Calculated properties

compound	space group	system	functional	remark	result	expt.
D019 Ti3Al	-	sheared by +1.8% between the [1-100] and [0001] axes	WC	-	theoretical band gap 0.00 eV	unstrained Ti3Al (P63/mmc): band gap = 0 eV (metallic, no gap)
Ge2MnSe4	C2/m, monoclinic	↑↑↓ spin order	rev-vdW-DF2	-	average distance from each atom to its closest neighbor 2.534 angstrom	-
Co3Si	P6_3/mmc, hexagonal	+1.5% [1-100] uniaxial strain	r2SCAN meta-GGA	-	average transverse strain -0.374 %	-
CeLaCd3Pb3	P-4m2, tetragonal	-	SevenNet-0 (machine-learned potential)	-	Hill shear modulus 16.45 GPa; Young's modulus E in the Hill approximation 44.68 GPa; C11 65.74 GPa; C12 45.01 GPa; C13 45.39 GPa; C33 68.37 GPa	-
Zn2PbTe4	I-42m, tetragonal	-	PBEsol+D3(BJ)	doubtful: it includes the strain energy of another functional's geometry	formation energy -0.09 eV atom⁻¹	-
Sr2FeWO6	Fm-3m, cubic	magnetic moments reversed on every other (001) plane	HSE12s	-	theoretical band gap 0.00 eV	-
YCu3B2	P6/mmm, hexagonal	-	r2SCAN meta-GGA	-	density 6.979 g/cm^3; average distance from each atom to its closest neighbor 2.303 angstrom; a 5.050 angstrom; lattice parameter c 3.244 angstrom; mean bond length between the Cu site and its 4 nearest neighbours 2.181 angstrom	-
SnTi2SSe5	P3m1, trigonal	-	DFT-LDA	-	near-Fermi-level density of states (DOS, window half-width ≈ 0.2 eV) 0.227 states/eV per atom	-